Relaxed structures from a DFT study of N on O's site near the interface of amorphous Al2O3 on amorphous InGaZnO4

They can include metastable forms and reference structures, such as a clean host or a free molecule. Learned potentials proposed many of the starting structures, and made any amorphous part.

A periodic cell (Al104Ga40In40NO315Zn40, charge +5), relaxed in HSE06:
540
Lattice="11 11 0 -11 11 0 0 0 25.6374" pbc="T T T"
O -3.335 9.581 0.084
Ga -2.67 3.811 0.225
O 0.305 20.985 0.226
O 7.522 9.104 0.26
Ga -1.934 14.073 0.28
In 2.908 15.118 0.304
In 2.399 3.745 0.384
Zn 3.452 11.745 0.601
O -5.169 7.425 0.702
In 3.406 8.156 0.662
Zn 6.135 10.382 0.658
Zn -7.38 11.602 0.68
Zn -4.033 11.223 0.773
O 3.718 5.801 0.909
O 1.368 7.891 0.935
In -1.6 9.072 1.033
In -1.605 20.05 1.05
O -1.857 5.283 1.109
Ga -5.174 5.561 1.09
In 0.03 6.202 1.123
In -7.27 7.726 1.054
O 5.716 14.117 1.115
O -5.088 14.145 1.228
O -2.333 15.714 1.204
Ga -4.157 15.761 1.173
O 3.971 16.573 1.206
O 1.568 18.845 1.159
In 0.279 17.243 1.313
O -2.026 2.696 1.614
Zn -0.159 2.998 1.641
O -7.596 9.9 1.607
O 0.557 11.806 1.604
O 2.815 13.405 1.591
O 0.372 1.062 1.727
Zn 1.296 9.919 1.747
O 3.24 10.011 1.668
O -7.842 13.268 1.675
Zn 0.529 13.801 1.673
Zn -9.483 9.774 1.839
O -1.494 13.266 1.963
O 1.028 4.476 2.114
N 4.058 5.881 2.079
O 5.631 11.237 2.305
O -2.267 10.564 2.427
O -5.203 11.255 2.367
O 0.743 15.548 2.355
O 4.132 7.07 2.501
O -1.312 7.536 2.481
O 8.884 10.413 2.545
Ga 5.98 13.038 2.487
O -1.246 18.392 2.546
Ga -5.193 13.048 2.648
O -4.443 16.659 2.84
O -4.53 5.587 2.864
Zn -2.457 5.768 2.941
Ga -0.803 11.592 2.855
O -6.598 7.751 3.083
Ga 10.399 11.296 3.075
Zn -2.345 16.829 3.178
O 0.33 9.769 3.433
Ga 2.913 13.142 3.439
In -6.685 9.902 3.531
Ga -8.148 13.047 3.464
O 0.456 20.739 3.492
Zn -2.159 2.816 3.553
O 1.093 6.735 3.591
In 4.26 10.14 3.567
Zn -2.098 13.895 3.666
O 1.183 17.779 3.672
O 7.248 12.826 3.777
O -3.783 13.048 3.812
O 4.693 13.622 3.772
Ga 1.349 4.879 3.939
Ga -0.239 8.033 3.906
O 6.033 9.117 3.852
O -6.375 13.691 3.926
Zn 5.12 15.632 4.004
Zn -5.937 15.662 4.02
Ga 1.385 15.932 4.044
Ga -0.163 18.993 3.983
In 7.424 10.715 4.108
O -8.086 11.368 4.124
In -3.572 10.907 4.204
O 2.852 11.482 4.193
O -1.614 4.491 4.277
In -4.904 7.358 4.32
Zn 3.017 18.107 4.267
O 1.642 3.041 4.366
Zn 2.806 7.09 4.421
O 1.667 14.057 4.362
O -1.563 15.529 4.407
O -0.855 1.423 4.491
In 6.229 7.243 4.52
O -4.941 9.411 4.507
O -0.831 12.418 4.524
O 3.305 16.163 4.537
O 3.244 5.217 4.562
O 3.1 8.858 4.912
Zn 1.518 10.209 4.923
O -3.046 6.864 5.02
O -7.973 8.834 5.129
Zn -9.344 10.177 5.055
O -2.919 17.841 5.154
O 6.322 15.004 5.443
Ga 5.672 13.265 5.452
O -4.772 15.237 5.548
O 8.716 10.04 5.592
O -2.25 10.06 5.572
Ga -5.299 13.435 5.586
Zn 0.092 3.024 5.667
O -0.336 8.112 5.705
O 6.217 11.534 5.717
Zn 0.159 13.956 5.668
O 0.894 4.973 5.849
O -0.297 19.116 5.768
O 0.935 15.967 5.917
In -2.72 4.956 5.965
O -4.406 11.917 5.97
O -5.897 6.822 6.134
O 5.01 6.849 6.117
In -2.555 15.926 6.144
In 2.774 4.057 6.399
In 2.827 15.052 6.38
In -1.198 11.559 6.491
In 9.812 11.554 6.488
O 4.121 13.312 6.534
In -2.317 8.216 6.6
O -6.886 13.344 6.603
Zn 0.281 6.568 6.724
O 0.863 10.73 6.693
O -10.142 10.762 6.733
Zn 0.387 17.572 6.806
In -2.189 19.238 6.759
In -7.066 8.318 6.945
In 3.826 8.322 6.941
O -1.344 2.638 6.969
O -1.313 13.681 6.994
Zn 2.705 11.947 7.08
O 1.445 2.584 7.187
Zn -8.29 11.966 7.151
O 1.481 13.559 7.177
O -6.832 10.418 7.309
O 4.082 10.376 7.26
O -1.571 6.304 7.375
Zn -5.335 16.383 7.432
Zn -5.335 5.478 7.488
O -1.474 17.279 7.494
O 1.776 7.742 7.561
In 6.402 10.802 7.644
O 1.803 18.736 7.628
In -4.601 10.813 7.683
O -3.583 4.5 7.804
O -3.925 8.806 7.84
O 7.056 8.779 7.794
Ga 0.836 9.343 7.93
O -3.558 15.447 7.867
Ga 0.869 20.334 7.934
O 3.999 4.511 8.003
O 4.042 15.491 7.977
O 8.441 11.434 8.12
O -2.526 11.43 8.152
O 6.103 12.87 8.533
In -2.902 13.534 8.541
In 8.087 13.6 8.494
Ga 4.441 13.721 8.516
Ga -6.584 13.73 8.586
O -0.856 20.022 8.574
O -0.834 9.053 8.679
O -4.914 12.899 8.664
In 0.27 14.029 8.834
In 0.265 3.056 8.856
Zn -2.43 5.556 9.031
O 4.202 8.347 9.025
O -6.781 8.35 9.041
O -7.682 12.194 9.127
O 3.35 12.187 9.097
Zn -2.393 16.48 9.115
Ga -7.101 10.247 9.199
Ga 3.891 10.252 9.162
O 5.905 6.131 9.291
O -5.065 6.14 9.362
O -9.015 9.793 9.379
O 1.989 9.781 9.36
O -0.033 1.095 9.498
O -0.014 12.077 9.501
O -1.554 3.809 9.617
Zn 2.282 7.65 9.615
Zn 2.304 18.616 9.6
In -4.692 8.174 9.702
In 6.291 8.151 9.659
O 5.709 10.414 9.736
O -1.544 14.751 9.658
O -5.29 10.403 9.794
In -1.603 10.903 9.993
In 9.348 10.982 10.003
O 1.73 14.899 9.985
O 1.681 3.921 10.052
Ga -0.988 18.898 10.114
Ga -0.975 7.922 10.212
Zn -9.347 11.525 10.175
Zn 1.674 11.517 10.161
O -2.655 18.064 10.233
O -2.631 7.074 10.263
O 4.586 14.418 10.345
Ga 4.706 5.303 10.391
O 0.545 6.968 10.446
O -6.478 14.448 10.385
O 0.516 17.931 10.381
Zn 6.114 12.268 10.524
Ga 4.741 16.286 10.453
Zn -4.856 12.235 10.576
O -2.898 12.461 10.604
O 8.063 12.553 10.557
O 3.23 6.439 10.788
O 3.243 17.433 10.792
Ga 2.924 14 11.149
Ga 2.873 3.025 11.203
O -1.238 20.385 11.251
O -1.209 9.39 11.371
In 1.27 16.33 11.576
In -1.823 2.898 11.712
In 1.265 5.389 11.673
O -8.844 12.434 11.748
O 2.188 12.431 11.722
In -1.817 13.808 11.748
O 5.885 8.5 11.928
O 3.369 9.341 11.879
O -7.607 9.382 11.902
O 5.46 5.941 12.047
Zn -3.444 6.289 12.007
Ga -6.77 7.529 12.032
Ga 4.227 7.522 12.011
O -5.101 8.495 11.974
Zn -3.448 17.244 11.972
O -5.553 5.945 12.099
O -0.12 3.869 12.234
O 5.255 12.218 12.232
O -0.036 14.68 12.169
O -5.724 12.236 12.267
O -2.938 4.507 12.408
Zn 4.964 10.341 12.421
O -2.848 15.503 12.423
O 2.862 4.257 12.532
Zn -5.997 10.348 12.461
O 2.896 15.239 12.47
O -0.874 1.171 12.747
O -0.845 12.133 12.855
Ga -1.2 19.892 13.037
Ga 0.946 1.276 13.11
Ga 0.981 12.325 13.097
O -2.698 7.755 13.246
Ga -1.205 8.937 13.184
O -2.704 18.732 13.177
Zn 4.382 4.882 13.434
Ga -8.731 9.128 13.357
Ga 2.263 9.082 13.35
O 0.545 19.243 13.386
O 3.252 7.338 13.544
O 0.533 8.237 13.522
Zn 4.341 15.894 13.475
O 3.229 18.349 13.539
Ga 6.691 8.423 13.728
Ga -5.041 13.049 13.729
Ga 5.913 13.033 13.709
O 0.688 16.545 13.654
Ga -4.307 8.437 13.802
O -3.183 13.196 13.844
O 7.765 13.177 13.822
O 0.765 5.57 13.856
O 1.547 10.762 13.889
Al 0.017 14.972 13.911
Al -0.004 4.018 13.994
O -9.553 10.735 13.964
Al -3.273 4.055 14.079
O -4.743 10.191 14.098
O 6.248 10.167 14.052
O 5.852 14.825 14.06
O -5.099 14.856 14.05
Al -3.21 15.052 14.091
O 0.949 2.587 14.361
O 1.025 13.617 14.389
O 9.47 9.92 14.502
Al 0.708 17.946 14.613
O -1.517 9.917 14.685
Al 0.642 6.988 14.809
In -1.687 12.032 14.839
In 9.284 12.04 14.755
O -1.563 3.858 14.853
O -1.488 14.902 14.875
O -3.564 5.577 15.048
O -7.969 9.211 15.147
O 3.119 9.23 15.13
O -3.518 16.546 15.08
O -5.315 7.612 15.213
O 5.755 7.581 15.2
O 4.117 5.676 15.346
Al -7.367 7.498 15.343
Al 3.68 7.501 15.329
O 5.309 12.417 15.401
O -5.683 12.455 15.395
O 4.113 16.676 15.372
O -0.773 18.197 15.513
Al 1.938 10.452 15.605
Al 6.205 10.909 15.643
Al -9.144 10.396 15.715
Al -4.817 10.94 15.694
O 3.04 3.349 15.828
Al -5.191 5.642 15.841
O -0.813 7.222 15.761
Al -5.175 16.625 15.821
O 1.97 17.741 15.786
O 1.999 6.795 15.919
O 3.063 14.374 15.922
Al -1.185 19.926 15.921
Al -2.284 17.423 16.023
Al 1.344 2.486 16.12
Al 2.468 4.998 16.064
Al -2.419 6.48 16.107
Al -1.213 8.979 16.208
O 7.836 11.239 16.237
Al 1.391 13.511 16.16
Al 2.487 16.037 16.162
O -2.894 8.235 16.342
O 0.501 9.659 16.332
O -3.184 11.314 16.263
O -8.836 11.963 16.338
O 2.24 11.971 16.348
O -2.767 19.174 16.341
O -0.557 1.821 16.421
O 0.656 4.213 16.374
Al -6.438 13.732 16.44
O -0.466 12.878 16.462
Al 4.579 13.702 16.472
O 0.709 15.246 16.49
O 0.359 20.636 16.451
Al -1.223 3.52 16.672
Al -1.142 14.58 16.725
O 5.589 9.728 16.784
O -5.518 9.781 16.8
O -5.27 15.066 16.811
O 5.714 15.057 16.809
Al -4.576 8.213 16.909
Al 6.551 8.17 16.88
O -2.151 5.068 17.198
O -7.04 7.691 17.293
O 3.99 7.66 17.276
O 8.029 13.732 17.255
O -2.909 13.829 17.253
O -2.044 16.15 17.252
O -4.409 6.386 17.356
O -4.372 17.36 17.382
Al -3.76 4.235 17.648
Al -3.714 15.334 17.628
O -8.372 10.132 17.73
O 2.569 5.147 17.834
Al -6.866 9.346 17.832
Al 4.216 9.308 17.763
O 2.752 10.137 17.767
Al 7.932 12.086 17.776
Al -3.108 12.182 17.792
O -6.798 12.888 17.933
O 2.607 16.223 17.922
Al 0.992 9.585 18.022
O 4.293 12.852 18.002
O 1.455 2.497 18.122
Al 2.597 6.863 18.093
Al -8.452 12.009 18.181
Al 2.642 11.987 18.189
O 1.543 13.487 18.166
Al 0.896 20.545 18.173
O -0.915 9.1 18.349
Al 2.752 17.895 18.34
Al 1.078 4.282 18.426
O -0.782 3.44 18.525
O 1.288 7.947 18.517
Al 1.165 15.29 18.536
O -0.717 14.467 18.614
O 1.345 18.894 18.592
O 0.061 5.721 18.749
O -4.331 8.508 18.698
O 6.852 8.496 18.661
O 6.512 11.515 18.721
O -4.546 11.593 18.656
Al -0.18 1.76 18.777
O -1.673 11.817 18.763
Al -0.101 12.773 18.752
O -0.796 20.049 18.797
O 0.876 11.141 18.876
O -10.212 11.18 18.92
O 9.232 11.716 18.911
Al -1.591 5.022 19.143
Al -3.856 6.795 19.088
Al -0.406 7.398 19.082
O 0.155 16.678 19.099
Al -3.73 17.777 19.102
O -2.122 6.816 19.155
O -3.589 4.718 19.339
Al -1.517 15.998 19.334
O -3.585 15.747 19.362
O -2.028 17.769 19.397
Al -0.289 18.39 19.376
Al -5.985 12.496 19.461
O 4.702 9.296 19.555
O -6.488 9.397 19.615
Al 6.459 9.986 19.648
Al -1.54 10.267 19.575
Al 5.094 12.433 19.553
Al -4.654 10.009 19.746
O 3.348 6.714 19.776
Al 9.399 10.189 19.826
O -7.704 11.828 19.926
O 3.525 17.765 19.93
O 3.43 11.691 19.99
O 1.799 4.271 20.254
O 5.99 6.517 20.348
O 1.964 15.187 20.293
O -5.021 6.427 20.376
Al 4.671 7.646 20.372
O 6.008 13.763 20.417
O -5.212 13.896 20.427
O 0.378 1.908 20.543
O -3.02 10.169 20.453
O 0.483 12.828 20.542
Al -6.149 7.804 20.689
O 7.887 9.717 20.676
Al 1.026 11.103 20.724
Al -4.916 15.695 20.738
O -0.129 7.445 20.833
Al -10.122 11.191 20.791
Al 6.172 15.665 20.774
O -1.272 4.78 20.881
Al 2.841 5.5 20.938
O 2.09 9.573 20.879
O -9.068 9.724 20.858
O -5.417 11.405 20.897
Al 3.807 10.205 21.046
O -0.527 10.268 20.984
Al -7.352 10.374 20.987
Al 3.015 16.442 20.973
O 5.738 11.195 21.057
O -1.3 15.726 21.131
O 0.063 18.462 21.113
O 10.277 10.485 21.284
Al 1.279 3.063 21.424
O -4.853 8.839 21.427
Al 1.389 13.985 21.438
Al 1.27 8.168 21.63
O 4.437 15.521 21.584
O 4.302 4.759 21.701
Al -0.001 5.796 21.683
Al -4.571 12.772 21.712
Al 6.863 12.805 21.677
O 4.233 8.476 21.827
Al 0.187 16.732 21.814
Al 1.638 19.156 21.798
O 1.773 6.454 21.971
O -7.369 8.4 21.959
O -2.597 2.604 22.109
Al -3.469 9.632 22.064
O 1.952 17.314 22.065
O -2.879 13.246 22.164
O -3.909 15.834 22.248
Al -2.325 14.96 22.335
Al -2.134 4.356 22.378
O -3.874 4.887 22.351
Al 7.862 9.85 22.433
O 2.774 13.322 22.396
O 1.047 11.249 22.544
O -8.329 13.519 22.46
O 0.516 4.128 22.58
O -9.944 11.438 22.585
O 0.67 15.002 22.631
Al -0.503 10.221 22.776
O -7.133 11 22.773
Al 4.231 14.224 22.759
O -2.038 9.124 22.914
O 3.881 10.774 22.862
O 7.531 11.521 22.921
Al -6.908 14.447 22.905
O -1.217 6.003 23.014
O 5.597 13.087 22.963
Al -0.31 21.298 23.034
O 0.437 8.707 23.133
O -3.975 11.134 23.062
O -5.431 13.461 23.129
O 6.328 9.44 23.267
Al 5.588 11.206 23.307
Al 2.489 11.789 23.264
Al -8.507 11.943 23.319
O 0.796 19.845 23.342
O -1.788 20.116 23.274
O -0.58 17.025 23.395
O -5.994 6.531 23.631
Al -6.828 8.02 23.581
Al 4.281 8.344 23.573
Al -4.449 5.833 23.741
Al -1.717 7.53 23.677
Al -2.647 12.282 23.671
Al 8.708 12.805 23.734
Al -4.339 16.744 23.704
O 5.413 6.968 23.83
Al -5.662 10.925 23.753
Al -1.435 18.443 23.872
O -1.102 11.513 23.958
O -1.794 14.839 24.031
O -1.627 3.683 24.143
O -3.421 7.246 24.103
O -5.614 9.223 24.21
O 10.059 11.677 24.215
Al -0.049 15.347 24.173
O -3.138 17.986 24.161
Al 0.101 4.089 24.262
O 2.673 8.305 24.339
O 4.246 14.434 24.516
Al 6.63 8.246 24.613
O -7.027 14.503 24.682
O -8.094 8.172 24.76
Al 0.884 8.451 24.845
O 2.039 11.899 24.923
O -8.827 11.718 25.003
O 7.517 13.276 24.965
Al -5.305 13.788 25.025
O -4.568 15.579 24.99
Al -4.378 8.336 25.11
O 5.236 11.728 25.094
Al 5.767 13.519 25.056
Al 1.147 19.488 25.07
O -4.236 4.866 25.248
O 1.07 5.241 25.164
O -0.803 7.667 25.203
O -5.73 11.921 25.232
O -3.299 12.894 25.226
O 0.578 2.718 25.339
O 5.045 8.877 25.309
Al 0.277 11.817 25.319
O -0.101 13.646 25.375
O 1.116 16.018 25.36
O -0.601 18.631 25.439
Al 0.431 0.847 25.51
O 0.176 9.985 25.621
